DFT results

We ran r²SCAN on Cu-site Hf in delafossite CuYO₂ [R3̄m] (sublattice concentration 1/7) and found that its calculated gap between filled and empty levels is 0.514 eV.
We ran r²SCAN on a neutral Au-site vacancy in BiAuSr [P6₃mc] (24 atoms per supercell, pure elements as reference) (remark: doubtful) and found that its formation energy is 0.56 eV.
We ran r²SCAN on a (101̄0)-oriented surface of Pt₂SrGe [P6₃/mmc] (7.5 Å thin film) (remark: doubtful) and found that its density of states within about 0.2 eV of the Fermi level is 0.511 states/eV per atom.
When the (10-11) surface of V7Co6 [R-3m] (4.0 Å film) is calculated with r²SCAN+rVV10, the work function is 4.32 eV.
We ran r²SCAN+rVV10 on W-site Re in Al₅WNbTi [P4/mmm] (sublattice concentration 1/4) and found that its density of states within about 0.4 eV of the Fermi level is 0.550 states/eV per atom.
We ran GGA-PBEsol on Se-site P in MnCs₂Se₂ [Ibam] (sublattice concentration 1/12) (remark: not the ground state) and found that its calculated widest gap near the Fermi level is 0.459 eV and its calculated gap between filled and empty levels is 0.092 eV.
When MnCoCaGe₂ [I4̄m2] is calculated with GGA-PBEsol, the lattice constant a is 3.926 Å and the lattice constant c is 10.50 Å.
When a (112̄0)-oriented surface of Y₂SrS₃ [P3̄m1] (5.9 Å thin film) is calculated with r²SCAN, the surface energy is 1.07 J/m².
When a neutral Cs-site vacancy in CoPd₂Cs₂S₄ [Fmmm] (36 atoms per supercell, pure elements as reference) is calculated with r²SCAN, the formation energy is 2.46 eV.
When a (110)-oriented surface of RuNb₅ [P4/mmm] (4.5 Å thin film) is calculated with HSE (remark: doubtful: it includes the strain energy of another functional's geometry), the surface energy is 2.51 J/m².
When a neutral Pt-on-Co antisite in PtCoFe₃Mn₃ [Pmm2] (supercell of 32 atoms) is calculated with rMS-RPBEl (remark: doubtful), the density of states within about 0.4 eV of the Fermi level is 0.804 states/eV per atom, the spin polarisation near the Fermi level is 8.60 %, the net spin moment of the cell is 13.38 μB and the largest spin moment on one atom is 3.010 μB.
We ran vdW-DF3-opt1 on a (110)-oriented surface of AlIrZrMg [F4̄3m] (4.5 Å thin film) and found that its work function is 3.93 eV.